DFT results

the reaction WO2Cl2* → WO2Cl* + Cl* on Si-terminated tetragonal WSi2(112) precovered with 12.1 O per nm², 1.24 nm² cell; rev-vdW-DF2 (remark: the saddle has no imaginary mode on a rigid slab; the surface itself rearranges; the layer rearranges into a higher form than its reference, and a lower one may exist; may include a further rebuilding of the surface); W-Cl bond length in the transition state (breaking bond): 3.46 Å; net QTAIM charge on the adsorbate in the transition state: -2.45 e; zero-point energy contribution to the forward activation barrier: 0.00 eV